Simulation summary

Crystal, Space group, Method, Result
Rb6HBr3Cl2, "C2/m, no. 12", r²SCAN+rVV10, m*_DOS (electrons) 0.89 mₑ; conduction band effective density of states Nc at room temperature 2.1e+19 cm^-3; energy of the next conduction band above the lowest one 0.93 eV; effective mass of holes 28 mₑ; hole DOS mass mdh 17 mₑ; hole effective density of states (Nv) at room temperature 1.8e+21 cm^-3
Mg3BiSb, P21/m, r²SCAN+rVV10, average atomic basin volume of magnesium from Bader analysis 8.2 Å^3; average atomic basin volume of bismuth from Bader analysis 63.9 Å^3; average atomic basin volume of antimony from Bader analysis 59.3 Å^3
NaFeVSe3, "P2_1/m, no. 11", r2SCAN meta-GGA, ΔEf -0.90 eV atom⁻¹
LaFeGa3, "Pm-3m, no. 221", r2SCAN meta-GGA, net magnetic moment μ 0.00 μB/atom